Computed values

Calculations on MgGeZn2SO3 (Pmm2, no. 25) with r2SCAN (remark: doubtful: the cell and its end members may not have kept one structure) yield an enthalpy of mixing ΔH_mix from the Pmm2 end members MgGeZn2O4 and MgGeZn2S4 of 32.23 meV atom⁻¹.